First-principles data

r²SCAN+rVV10//rev-vdW-DF2 predicts that the reaction CH3F* → CH3* + F* on Mo/N-terminated β-Mo2N(001) (remark: not checked against measurements) has a reaction energy with each species adsorbed separately of -2.06 eV.